First-principles data

r2SCAN gives the nickel germanide Ni3Ge in P63/mmc a density of 9.36 g/cm³, an energy above competing phases of 34 meV/atom, a cohesive energy of 4.67 eV/atom and a states at Fermi level of 0.52 per eV per atom.
r2SCAN gives MgAu2F8 in P21/c a density of 6.17 g/cm³, an energy above competing phases of -34 meV/atom and a cohesive energy of 3.33 eV/atom.
r2SCAN predicts that orthorhombic MgSiN2 (110) in Pna21 has a surface energy of 2.1 J/m2.
r2SCAN predicts that Sb2F7 in P21/m has a volume of 16 Å³/atom.